First-principles data

C on O's site near the interface of amorphous Al2O3 on bixbyite In2O3(001), 2.5 Å into the bixbyite In2O3 from interface 1 by r2SCAN meta-GGA (remark: one site in one model; the defect moves or rebonds away from this site; includes a wider rearrangement of the stack; an unsure charge correction; the same calculation in HSE06 missed its lab check) => +6/+2 ionization level above the VBM of bixbyite In2O3 1.43 eV